Computed values

| crystal | space group | functional | result |
|---|---|---|---|
| La2ScTe4Y | P2/m | r²SCAN+rVV10 | resistivity times mean free path along worst axis 15.9 ×10⁻¹⁶ Ω m² |
| AlGe3V12 | Pmmm | r²SCAN | mean Bader charge (V) 0.38 e; mean Bader charge (Al) -0.34 e; mean Bader charge (Ge) -1.42 e |
| CsAgAu2Se2 | C2/m | r²SCAN+rVV10 | electron density of states mass 0.50 m_e; effective density of conduction states at 300 K 8.7e+18 per cm³; distance to the next conduction band 0.35 eV; hole mass 0.49 m_e; hole density of states mass 0.48 m_e; effective density of valence states at 300 K 8.4e+18 per cm³ |
| CoCuP2Zr4 | Pm | r²SCAN | quadrupole coupling size (Cu) 16.7 MHz; highest NQR line (Cu) 8.82 MHz |
| Cl9K3Mg2Pb | P-3m1 | r²SCAN+rVV10 | electron density of states mass 2.7 m_e; effective density of conduction states at 300 K 1.1e+20 per cm³; distance to the next conduction band 0.11 eV; hole mass 3.5 m_e; hole density of states mass 5.3 m_e; effective density of valence states at 300 K 3e+20 per cm³ |
| Cr2NbO24P6V3 | P1 | r²SCAN+U | bulk over shear modulus 2.48; longitudinal sound speed 7.83 km/s; transverse sound speed 4.01 km/s; mean sound speed 4.49 km/s; Debye temperature 576 K; minimum lattice thermal conductivity 1.6 W/(m K) |
| PuRb2ScTe4 | P2/m | r²SCAN+rVV10 | mean electron effective mass 9.70 electron masses |
| AgGa5In4 | C2 | r²SCAN | volume 21.5 Å³ per atom |